First-principles data

rev-vdW-DF2 run on hydrogen-terminated silicon (100)-(2×1) with one hydrogen atom at each end of every dimer, band of the C-C stretch of CH3 bonded to C (the 3rd highest in wavenumber of 3 such; 2 modes per cell) at the reacting site after the step Si-H* + Mo(NtBu)2(NMe2)2 → Si-Mo(NtBu)2(NMe2)* + HNMe2, 1.2 nm² per periodic cell (remark: the product may have lower forms) finished: mean harmonic wavenumber weighted by IR intensity = 793 cm^-1
rev-vdW-DF2 run on amorphous InGaZnO4 with 6.9 OH per nm², band of the O-H stretch of OH bonded to Ga (the higher in wavenumber of 2 such; one mode per cell) at the reacting site after the step O-GaMe2* + H2O → O-GaMe(OH)* + CH4 (earlier: GaMe3 binds at O-H and loses Me as CH4), 1.2 nm² cell (remark: such values missed their lab check in r2SCAN+rVV10; one small patch, and a learned potential made the glass; the product may have lower forms) finished: harmonic frequency = 3666 cm^-1
DFT-HSE06 run on 2H-MoS2 (P63/mmc), Ta on Mo's site next to interstitial H, 2H polytype, at the measured lattice, charge 0, C2v symmetry, local vibrational mode: the highest of 4 finished: harmonic vibrational frequency = 1572 cm^-1
rev-vdW-DF2 run on (101) surface of α-cristobalite SiO2 with 4.9 Q³ silanols/nm², band of the Si-O stretch of OH bonded to Si (one mode per cell) at the reacting site after the step O-H* + Ir(EtCp)(cod) → O-Ir(cod)* + EtCpH (cod = 1,5-cyclooctadiene), 1.6 nm² per periodic cell (remark: such values missed their lab check in r2SCAN+rVV10; the product may have lower forms) finished: harmonic frequency = 893 cm^-1
DFT-PBEsol run on (0001) surface of β-Si3N4 bearing 6.0 NH2 and 6.0 NH per square nanometer, band of the N-H stretch of hydrogen-bonded NH bonded to two Si (the lower in wavenumber of 2 such; one mode per cell) at the reacting site after the step N-H* + SiCl4 → N-SiCl3* + HCl, 1.5 nm² per periodic cell (remark: such values missed their lab check in r2SCAN+rVV10; the product may have lower forms) finished: harmonic frequency = 2698 cm^-1
rev-vdW-DF2 run on amorphous Al2O3 with 7.2 OH per nm², band of the O-H stretch of hydrogen-bonded OH bonded to two Al (the higher in wavenumber of 2 such; one mode per cell), 1.1 nm² cell (remark: such values missed their lab check in r2SCAN+rVV10; one small patch, and a learned potential made the glass) finished: harmonic frequency = 3396 cm^-1
DFT-PBEsol run on clean Mo(110) surface, band of the antisymmetric C-H stretch of CH3 bonded to three Mo (the lower in wavenumber of 2 such; one mode per cell) at the reacting site after the step NMe2* → NMe* + CH3* (earlier: NMe2 is adsorbed alone), 1.1 nm² per periodic cell (remark: such values missed their lab check in r2SCAN+rVV10; the product may have lower forms) finished: harmonic frequency = 2656 cm^-1
r2SCAN+rVV10 run on pristine Ge(100) in the p(2×2) asymmetric-dimer structure, gain peak (mostly the rock of CH3 bonded to N) in the infrared difference spectrum (after less before, reacting groups only, field normal to the surface, 20 cm-1 line width) of the step SiMe3(NMe2) → SiMe3* + NMe2*, 1.3 nm² per periodic cell (remark: the product may have lower forms) finished: harmonic frequency = 1145 cm^-1
DFT-r2SCAN run on ZnSe, (N_{Se} + Va_{Zn}) complex, charge -2, C3v symmetry, local vibrational mode: the 2nd highest of 2 finished: harmonic vibrational frequency = 315 cm^-1, harmonic mode frequency ω (64-site supercell, Brillouin zone sampled at one point) = 325 cm^-1, harmonic vibrational frequency with the defect's ¹⁴N replaced by ¹⁵N = 306 cm^-1
HSE06 at r2SCAN's lattice run on ZrHfO4 (Pc), (La_{Zr} + H_{i}) complex, polar orthorhombic phase, Hf and Zr in alternate (001) planes, charge 0, C1 symmetry, local vibrational mode: the 2nd highest of 2, a bend or wag of H across its bond to O finished: harmonic vibrational frequency = 957 cm^-1
DFT-r2SCAN run on GaN, (B_{Ga} + Va_{N}) complex, charge +1, C3v symmetry, local vibrational mode: the 2nd highest of 5, mostly of atoms other than the defect's B finished: harmonic vibrational frequency = 805 cm^-1
RPBE at r2SCAN's lattice run on CdTe, (Va_{Te} + H_{i}) complex, charge +1, C2v symmetry, local vibrational mode: the 2nd highest of 3, a bend or wag of H across its bonds to Cd and Cd finished: harmonic mode frequency ω (64-site supercell, Brillouin zone sampled at one point) = 677 cm^-1
HSE06 at r2SCAN's lattice run on A-La2O3, (Hf_{La} + O_{i}) complex, charge -1, C3 but nearly C3v symmetry, local vibrational mode: the 2nd highest of 4, mostly of atoms other than the defect's O (remark: its lab check passed, but had no case like this; the structure may be metastable in r2SCAN) finished: harmonic vibrational frequency = 632 cm^-1
DFT-r2SCAN run on 4H-SiC, S_{Si} defect, 4H polytype, charge 0, Cs symmetry, further mode above the host's phonon bands: the highest of 2, largest on a C with 3 Si as neighbours finished: harmonic vibrational frequency = 1012 cm^-1
r2SCAN+rVV10 run on bare Ir(111), band of the C-H stretch of CH bonded to two C and Ir (the lower in wavenumber of 2 such; one mode per cell) at the reacting site before the step C5H5* + H* → CpH (earlier: CpH dissociates at a bond to H), 1.0 nm² cell (remark: such values missed their lab check in r2SCAN+rVV10) finished: harmonic frequency = 3110 cm^-1, Morse-corrected vibrational frequency = 2978 cm^-1, ω_harm (D in place of H) = 2292 cm^-1
DFT-PBEsol run on ZB ZnS(110) at a coverage of 1 H2S per top-layer Zn (2/3 as H2S*, 1/3 as SH* + H*), band of the free S-H stretch of hydrogen-bonded SH2 bonded to Zn (mixed with the S-H stretch of SH bonded to Zn; one mode per cell), 1.2 nm² per periodic cell finished: harmonic frequency = 2574 cm^-1
DFT-PBEsol run on hydroxylated monoclinic HfO2(-111), with 2.3 terminal OH and 2.3 bridging OH per nm², band of the bend of OH bonded to two Hf (the lower in wavenumber of 2 such; 3 modes per cell) at the reacting site before the step O-H* + TaCl5 → O-TaCl4* + HCl, 1.3 nm² cell (remark: such values missed their lab check in r2SCAN+rVV10) finished: mean harmonic wavenumber weighted by IR intensity = 1012 cm^-1
rev-vdW-DF2 run on clean W(110) surface, band of the Mo-Cl stretch of Cl bonded to Mo and W (one mode per cell) at the reacting site after the step MoCl4* → MoCl3* + Cl* (earlier: MoCl5 dissociates at its bond to Cl), 1.1 nm² per periodic cell (remark: such values missed their lab check in r2SCAN+rVV10; the product may have lower forms) finished: harmonic frequency = 313 cm^-1
DFT-r2SCAN run on monoclinic Ga2O3, (In_{Ga} + Si_{Ga}) complex, charge +1, at a 6-fold site of Ga and a 4-fold site of Ga, C1 symmetry, local vibrational mode: the 3rd highest of 4, mainly a stretch of O-Si (remark: its lab check passed, but had no case like this) finished: harmonic vibrational frequency = 860 cm^-1, harmonic LVM frequency ω with ³⁰Si instead of ²⁸Si as the defect Si atom = 851 cm^-1, harmonic LVM frequency with one ¹⁶O located 1.65 Å from the defect Si replaced by ¹⁸O = 849 cm^-1
DFT-PBEsol run on Ru(0001) with hcp-site O at one-quarter-monolayer coverage in a (2×2) arrangement, band of the W-O stretch of O bonded to Ru and W (one mode per cell) at the reacting site after the step WF6 → WF5* + F*, 1.0 nm² per periodic cell (remark: such values missed their lab check in r2SCAN+rVV10; the product may have lower forms) finished: harmonic frequency = 857 cm^-1
RPBE at r2SCAN's lattice run on InP, (N_{P} + Va_{P}) complex, charge +1, C1 symmetry, local vibrational mode: the 2nd highest of 3 (remark: the structure may be metastable in r2SCAN) finished: harmonic mode frequency ω (64-site supercell, Brillouin zone sampled at one point) = 421 cm^-1
DFT-r2SCAN run on baddeleyite (ZrO2), (Ge_{Zr} + O_{i}) complex, charge +2, at a 3-fold site of O, C1 symmetry, local vibrational mode: the highest of 2, mainly a stretch of O-O (remark: its lab check passed, but had no case like this) finished: harmonic vibrational frequency = 885 cm^-1, harmonic vibrational wavenumber after ¹⁶O → ¹⁸O substitution of both defect O atoms = 861 cm^-1, ω_harm (¹⁶O → ¹⁸O at an O 1.47 Å from the defect O) = 859 cm^-1
PBEsol at r2SCAN's lattice run on zinc-blende GaAs (F-43m), interstitial N, charge -1, Cs symmetry, local vibrational mode: the 3rd highest of 3, mostly of atoms other than the defect's N (remark: may lie within the host's longitudinal optical band) finished: harmonic mode frequency ω (64-site supercell, Brillouin zone sampled at one point) = 295 cm^-1